With r2SCAN with HSE06 band edges, we obtain for the In_Ta defect in Ta3N5 [#63] (8f Wyckoff site, 6 N neighbours at a mean 2.09 Å, elemental reservoirs) (remark: not checked against measurements) a ΔH_f (E_F = E_VBM + E_g/2) of 5.92 eV and a most stable charge state with the Fermi level at midgap of -2 e. With r2SCAN+rVV10 with HSE06 band edges, we obtain for Sn on Al's site in AlSb [F-43m] (with the pure elements as reservoirs) (remark: not checked against measurements) a ΔH_f (E_F = E_VBM + E_g/2) of 0.86 eV and a most stable charge state with the Fermi level at midgap of 1 e.